Compound & Symmetry & Case & Theory & Remark & Marcus electron-capture barrier, q = -1 [eV] \\
\hline
monoclinic HfO2 & P21/c & F on O's site next to interstitial H, on the O site with 4 Hf neighbours at a mean 2.20 Å, net spin 1 μB at charge -1 and 0 μB at charge -2, in a metastable form at charge -1 & r²SCAN & it has rearranged away from the named sites; one charge is never the lowest (negative U); from an extrapolated curve; such barriers missed their lab check, and real ones can be far lower & 0.13 \\